Computed values

| Crystal | Case | Method | Remark | Bader charge of the reacting O atom at the transition state [e] | Bader charge of the reacting Si atom at the transition state [e] | Bader charge of the reacting W atom at the transition state [e] | Bader charge of the reacting F atom at the transition state [e] |
|---|---|---|---|---|---|---|---|
| amorphous SiO2 with 4.1 OH per nm² | reaction O-[C4H12NSi]* + WF6 → O-WF5* + [C4H12NSi]F at a full inhibitor layer of bis(dimethylamino)dimethylsilane (bound by SiMe2(NMe2)2 + H* → SiC4H12N* + C2H7N; 2.1 per nm²), 1.45 nm² cell | r2SCAN+rVV10 | one patch of a glass that a learned potential made; the slab has a lower form | -1.50 | 3.03 | 3.43 | -0.72 |